Q: What does HSE06 give for an O vacancy near the interface of SiO2 on relaxed Si0.5Ge0.5(001) (3.1 Å into the amorphous SiO2 from interface 1, at a site bonded to 2 Si) (remark: one site in one model; one charge is only metastable; this method missed its lab check)?
A: The thermodynamic charge transition level ε(+1/0) referenced to the Si<sub>0.5</sub>Ge<sub>0.5</sub> valence band maximum is -2.61 eV, the E<sub>c</sub> − E(+1/0), Si<sub>0.5</sub>Ge<sub>0.5</sub> is 3.54 eV, the (+1/0) charge transition level above the VBM of amorphous SiO<sub>2</sub> is 1.66 eV and the depth of the (+1/0) defect level below the conduction band edge of amorphous SiO<sub>2</sub> is 5.82 eV.

Q: What does LAK ΔSCF on r2SCAN geometries give for an O atom (neighbours Zn at 1.94 Å (which has 4 O), Zn at 1.95 Å (4 O), Zn at 2.06 Å (4 O), In at 2.07 Å (5 O)) in amorphous In-Zn oxide (In:Zn = 1:2) (defect-free, quenched sample 6) (remark: not checked against measurements; a learned potential made the glass)?
A: The ΔE<sub>B</sub>(O 1s) with respect to the pristine-film O average is 0.16 eV.

Q: What does r2SCAN+rVV10//rev-vdW-DF2 give for the reaction CH3CH(CH3)OH* → CH3CH(CH3)O* + H* on Ru(0001) precovered with 5.9 Cl per nm² (1.02 nm² cell) (remark: the same calculation in rev-vdW-DF2 missed its lab check on clean surfaces' barriers; any barrier to entering the layer is left out)?
A: The transition-state energy referenced to the vapor-phase reactant is -0.08 eV.

Q: What does HSE06 give for an As dangling bond (backed by two Ga) near the interface of Al2O3 on As-terminated GaAs(001) (0.7 Å into the GaAs from interface 1, the upper As-terminated (001) face of GaAs against Al2O3, total charge 0, reaction: As-H → H in one of that atom's back bonds) (remark: one path at one site in one model; the bonds that change differ from those named; the products have a lower arrangement; not checked against measurements)?
A: The energy of the transition state relative to the final state is 0.08 eV and the reaction energy, ΔE is 1.61 eV.

Q: What does HISS + one-dimensional multiphonon theory with HSE06 coupling give for Au on Si's site next to B on Si's site in diamond cubic Si (space group Fd-3m) (net spin 1 μB at charge +1 and 2 μB at charge 0) (remark: the spin is unsure; from an extrapolated curve; such values missed their lab check badly, and real capture can be far faster)?
A: The direct multiphonon hole capture cross-section at 300 K, charge state 0 is 1.1e-15 cm².

Task: estimate the PBEsol on HSE06 geometries result for a Ru-on-Ti substitution (RuTi) in rutile TiO<sub>2</sub> (charge 0, spin 1, about D2h symmetry, nucleus: Ti with 6 O at 1.91 to 1.99 Å, 3.59 Å from the atom with the most spin, mean of 4 alike).
Answer: local spin population from Voronoi analysis 0.018 electrons

Q: What does ωB97M-V//r2SCAN+rVV10 give for the reaction O-Ni(acac)* + H2O → O-Ni(OH)* + Hacac (co-reactant's ligand exchange; following O-H* + Ni(acac)2 → O-Ni(acac)* + Hacac; the grafted Ni is bonded to one O and one OH of the surface) on α-cristobalite SiO2(101) with 4.9 single silanols per nm² (1.63 nm² cell) (remark: not checked against measurements)?
A: The binding energy before reaction (negative if bound) is -0.87 eV, the reaction energy from separated reactants to separated products is 1.66 eV, the reaction energy ΔE, separated reactants → separated products, at the most favorable site found is 1.17 eV, the E<sub>rxn</sub> with the gaseous product still adsorbed, relative to the separated reactants is 0.67 eV and the E<sub>des</sub> (product) is 0.99 eV.

Q: What does DD-PBE0 on HSE06 geometries give for a Mg–Y defect pair (MgAl–YAl) in alpha-Al<sub>2</sub>O<sub>3</sub> (space group R-3c) (charge +2, spin 3/2, about C1 symmetry, nucleus: O with 3 Al at 1.90 to 1.95 Å, 1 O at 2.18 Å and 1 Mg at 2.41 Å, 2.79 Å from the atom with the most spin)?
A: The ¹⁷O isotropic hyperfine coupling constant is -21.2 MHz, the ¹⁷O anisotropic hfi parameter (A∥ − a)/2 is -35.1 MHz, the e²qQ/h for ¹⁷O is -10.6 MHz and the local spin population from Voronoi analysis is 0.656 electrons.

Q: What does harmonic transition-state theory on optB88-vdW//rev-vdW-DF2 give for the dissociation of adsorbed Co(CH<sub>2</sub>CHCH<sub>2</sub>)(CO)<sub>3</sub> into adsorbed Co(CH<sub>2</sub>CHCH<sub>2</sub>)(CO)<sub>2</sub> and CO on Si-terminated CoSi<sub>2</sub>(111) with 6.1 preadsorbed Co atoms per nm² (1.49 nm² cell) (remark: the same calculation in rev-vdW-DF2 missed its lab check on clean surfaces' barriers; a bond is so stretched that an adsorbate may be little more than its pieces; the barrier may be far too high, as the path may not begin at the reactant's lowest pose; may be too fast, as any rise to the separated fragments isn't counted)?
A: The 200 °C forward rate constant, log10(k/s⁻¹) is 6.0, the 300 °C forward rate constant, log10(k/s⁻¹) is 7.1 and the 400 °C forward rate constant, log10(k/s⁻¹) is 7.9.

Task: estimate the PBEsol on r2SCAN geometries result for vacancy-mediated Sb diffusion in Ru<sub>2</sub>Al<sub>3</sub> (space group I4/mmm) (on Al's site, paired with a vacancy of Al) (remark: the same calculation in r2SCAN missed its lab check; an upper bound).
Answer: activation energy of diffusion at a fixed vacancy concentration 0.95 eV

Task: estimate the r2SCAN+rVV10 result for the reaction H(g) → H(surface) on initially bare GaN(10-10), after adsorbing 4.1 H per nm² (0.99 nm² cell) (remark: not checked against measurements).
Answer: ΔE<sub>r</sub> averaged over coverage from 0 to this value -3.35 eV

Task: estimate the r2SCAN+rVV10//rev-vdW-DF2 result for the reaction 13/5 Ti5Si3(s) + SiCl4(g) → 11/5 Ti5Si4(s) + 2 TiCl2(s) (remark: not checked against measurements).
Answer: ΔE<sub>el</sub> for the reaction -3.76 eV, ΔG<sub>rxn</sub> (200 °C, each gas at 1 bar) -2.58 eV, ΔG<sub>rxn</sub> (300 °C, each gas at 1 bar) -2.35 eV and ΔG<sub>rxn</sub> (400 °C, each gas at 1 bar) -2.12 eV

Task: estimate the r2SCAN with HSE06 band edges result for a Mo interstitial (Mo<sub>i</sub>) in Ga<sub>7</sub>AlAs<sub>8</sub> (space group F-43m) (an ordered alloy, with the pure elements as reservoirs) (remark: a lower state may be missing; not checked against measurements).
Answer: defect formation energy at mid-gap 3.50 eV and most stable charge state with the Fermi level at midgap 1 e

Task: estimate the r2SCAN result for a Nb–Si defect pair (NbHf–SiHf) in monoclinic HfO<sub>2</sub> (space group P2<sub>1</sub>/c) (net spin 1 μB at charge 0 and 2 μB at charge -1, in a metastable form at charge -1) (remark: from an extrapolated curve; such values missed their lab check).
Answer: E(q = -1, R<sub>eq</sub> of q = 0) − E(q = -1, R<sub>eq</sub> of q = -1) 0.70 eV and mean number of phonons emitted (Huang–Rhys factor) on relaxing in charge state -1 from the charge 0 geometry 14

Task: estimate the optB86b-vdW on r2SCAN geometries result for an Y-on-vanadium substitution (Y<sub>V</sub>) in VN (space group P-6m2) (rich limits set by the pure elements or spontaneous vacancies, ignoring other compounds) (remark: not checked against measurements; a structure wasn't relaxed in its final electronic state).
Answer: dissolution energy of Y from bulk Y (V-rich) 3.60 eV and dissolution energy of Y from bulk Y (N-rich) 0.87 eV

Q: What does r2SCAN give for a Cl–H defect pair (Cl<sub>S</sub>–H<sub>i</sub>) in zinc-blende ZnS (charge 0, C2v symmetry, local vibrational mode: the 3rd highest of 4, a bend or wag of H across its bonds to Zn and Zn)?
A: The H→D isotope shift of the defect's harmonic vibrational frequency is -192.5 cm⁻¹ and the harmonic isotopic frequency ratio ω_H/ω<sub>D</sub> (D substituted for the H atom of the defect) is 1.376.

Task: estimate the CCSD(T)//ωB97X-D3(BJ) result for the gas-phase dissociative ionization e⁻ + TiCl2(NMe2) → TiCl2 + NMe2⁺ (rearranged) + 2 e⁻ (remark: not checked against measurements).
Answer: thermodynamic energy threshold E<sub>thr</sub> at 0 K 9.45 eV

Q: What does RPBE//rev-vdW-DF2 give for Ta(CH<sub>3</sub>O)<sub>4</sub>(NH<sub>3</sub>) adsorbed on (10-11)-oriented ε-TaN terminated by nitrogen atoms (remark: the same calculation in rev-vdW-DF2 missed its lab check)?
A: The formation energy (reference states: Ta(s), CH<sub>4</sub>(g), H<sub>2</sub>O(g), NH<sub>3</sub>(g), H<sub>2</sub>(g)) is 0.18 eV.

Q: What does optB86b-vdW give for a parallel-oriented MoS<sub>2</sub> bilayer during a lateral shift of its top layer from AbA BcB to AbA CaC stacking (at -4% biaxial strain, sites lettered from the bottom, anions in capitals) (remark: not checked against measurements)?
A: The ideal interlayer shear strength is 463 MPa.

Q: What does r2SCAN on HSE06 geometries give for an Ag–Sn defect pair (AgZn–SnZn) in wurtzite ZnO (space group P6<sub>3</sub>mc) (charge +2, spin 1/2, about C1 symmetry, nucleus: O with 3 Zn at 1.98 Å and 1 Ag at 2.15 Å, 2.15 Å from the atom with the most spin)?
A: The e²qQ/h for ¹⁷O is -3.35 MHz and the local spin population from Voronoi analysis is 0.205 electrons.

Task: estimate the transition-state theory with Eckart tunneling on ωB97M-V//ωB97X-D3(BJ) result for the gas-phase abstraction Rh(EtCp)(CO)2 + NH2 → Rh(cyclo[C(CHCH3)CHCHCHCH])(CO)2 + NH3 (remark: not checked against measurements).
Answer: decadic logarithm of the fraction of reactive collisions in the infinite-pressure limit at 100 °C -6.6, decadic logarithm of the fraction of reactive collisions in the infinite-pressure limit at 200 °C -6.1, decadic logarithm of the fraction of reactive collisions in the infinite-pressure limit at 300 °C -5.7 and decadic logarithm of the fraction of reactive collisions in the infinite-pressure limit at 400 °C -5.4

Q: What does PBEsol on r2SCAN geometries give for vacancy-mediated Cr diffusion in TaSi<sub>2</sub> (space group P6<sub>2</sub>22) (on Ta's site, paired with a vacancy of Ta) (remark: not checked against measurements)?
A: The solute–vacancy binding enthalpy at 0 K (positive when the pair is bound) is 0.25 eV.

Task: estimate the r2SCAN+rVV10 on r2SCAN geometries result for the recoil ejection of Br from the surface of initially bare amorphous InGaZnO4, then modified (added HBr: 6.0 per nm²) (kick along the outward normal to the Br atom, which has 1 Br-Zn bond to the surface and is outermost, 1.16 nm² cell at 0 K) (remark: not checked against measurements; a learned potential made the glass).
Answer: single-point removal energy of neutral Br with no geometry optimization 4.10 eV

Task: estimate the LDA result for a NaCl-type MgO–ZnO superlattice with (110) orientation (2 and 2 cation planes in turn, stress-free, space group Pmmn, pseudocubic axes a ≤ b, single domain at 0 K and fixed strain) (remark: not checked against measurements; r2SCAN+rVV10 misses the rise in permittivity seen in real (Be,Mg)O films).
Answer: dielectric constant perpendicular to the layers from a finite difference between ±1 MV/cm 13.9, induced dipole moment per unit volume perpendicular to the layers at 1 MV/cm 1.14 μC/cm2 and energy-storage density W at E = 1 MV/cm (E ⊥ layers) 0.57 J/cm³